Simulation summary

ZnHg2MgTe4 [Pmm2, no. 25] by PET-OMAD-S (machine-learned potential) => E_form -0.36 eV per atom
VNi2Ge [P21/m] by RPA@r2SCAN => E_form -0.24 eV per atom
SnLiAs [R-3m, no. 166] by rev-vdW-DF2 => E_form -0.39 eV per atom
Sr4SbNBr2 [P2_1/m, no. 11] by HSE => E_form -1.44 eV per atom
MnSb4 [Fmmm] by MACE-MPA-0 (machine-learned potential) (remark: doubtful) => E_form 0.11 eV per atom
C13H6F4O4Te [P2_12_12_1, no. 19] by r2SCAN+D3(BJ) => E_form -0.47 eV per atom
VC [Cmcm] by WC (remark: doubtful: it includes the strain energy of another functional's geometry) => E_form -0.05 eV per atom [observed: VC (NaCl type, Fm-3m): formation enthalpy = -102.6 kJ/mol, or -0.5317 eV/atom]
Cu2GeSe2Te [Imm2] by GGA-PBEsol => E_form -0.17 eV per atom
WHgF6 [R-3m, no. 166] by GGA-PBEsol => E_form -2.27 eV per atom
HgBeGe2As4 [Ama2, no. 40] by PET-OMAD-S (machine-learned potential) => E_form -0.04 eV per atom
Pb2AuPt [P-3m1, no. 164] by DFT-LDA => E_form -0.06 eV per atom
AlRu5Ti4 [P4/mmm, no. 123] by SCAN (remark: doubtful: it includes the strain energy of another functional's geometry) => E_form -0.92 eV per atom
TiFeIr6 [P-6m2] by rev-vdW-DF2 (remark: not the ground state; doubtful: it includes the strain energy of another functional's geometry) => E_form -0.36 eV per atom
ZnMnAgAsTe4 [I-4, no. 82] by PET-OMat-S (machine-learned potential) => E_form -0.11 eV per atom
Bi2CaGeO6 [R3, no. 146] by r²SCAN => E_form -1.87 eV per atom
PdNi11Hf2Ca2 [I4/mmm, no. 139] by BEEF-vdW (remark: doubtful: it includes the strain energy of another functional's geometry) => E_form -0.21 eV per atom
In5AlP3Sb3 [P3m1] by HSE (remark: doubtful: it includes the strain energy of another functional's geometry) => E_form -0.23 eV per atom
K2SiH6 [Fm-3m, no. 225] by r2SCAN+D3(BJ) => E_form -0.28 eV per atom
CuFeTi3 [Fmmm, no. 69] by GGA-PBEsol => E_form -0.12 eV per atom
In2AgCu2Co3 [R3m, no. 160] by r2SCAN+rVV10 (remark: doubtful: it includes the strain energy of another functional's geometry) => E_form 0.24 eV per atom
Pt2Nb3Ta3 [Pmm2, no. 25] by r2SCAN+SOC => E_form -0.47 eV per atom
MoAg2LiO3F3 [R3, no. 146] by GGA-PBEsol => E_form -1.77 eV per atom
NiWSrAs2 [I-4m2, no. 119] by MACE-MPA-0 (machine-learned potential) => E_form -0.43 eV per atom
Ge3S4Te2 [P-3m1, no. 164] by HSE (remark: doubtful: it includes the strain energy of another functional's geometry) => E_form -0.02 eV per atom
CdBaNH [P6_3mc, no. 186] by GGA-PBEsol (remark: doubtful: two programs disagree under PBEsol) => E_form -0.19 eV per atom
TaTiScO6 [P-31c, no. 163] by HSE (remark: doubtful: it includes the strain energy of another functional's geometry) => E_form -3.28 eV per atom
Mg4CaBaP4 [Cmmm, no. 65] by r²SCAN => E_form -0.99 eV per atom
La5BaO8 [I-4, no. 82] by DFT-LDA (remark: doubtful: it includes the strain energy of another functional's geometry) => E_form -3.46 eV per atom
EuPd5 [F-43m] by HSE (remark: doubtful: it includes the strain energy of another functional's geometry) => E_form -0.39 eV per atom
Ta5C3P2 [R-3m, no. 166] by PET-OMAD-S (machine-learned potential) => E_form -0.79 eV per atom
Al2Ga3P4As [R3m, no. 160] by SOGGA11 => E_form -0.51 eV per atom
Hg2Mg2S3Se [C2/m, no. 12] by r²SCAN (remark: doubtful: it includes the strain energy of another functional's geometry) => E_form -0.86 eV per atom